With PBEsol on r²SCAN geometries, we obtain for the recoil ejection of O from the surface of rearranged form of fluorinated β-Ga2O3(010), with terminal F and bridging F (1.37 nm² cell at 0 K, O with 3 O-Ga bonds to the surface lying 1.75 Å below the highest atom, kick at 50° from the outward normal and a random open azimuth) (remark: not checked against measurements) a frozen-atom removal energy (to take neutral O far away with every atom frozen) of 8.09 eV.